We ran rev-vdW-DF2 on the reaction Ir(C2H4)2(Cp)* → Ir(C2H4)(Cp)* + C2H4* on Ir(111) precovered with 5.6 CO per nm² (1.61 nm² cell) (remark: DFT didn't follow the whole path) and found that its r(Ir···C) of the scissile bond in the transition structure is 3.18 angstrom, its magnitude of the imaginary frequency at the transition state in the rigid-slab approximation is 56 1/cm, its net Bader charge of the adsorbate at the transition state is 0.42 e and its E_ZPE(TS) − E_ZPE(IS) is -0.04 eV.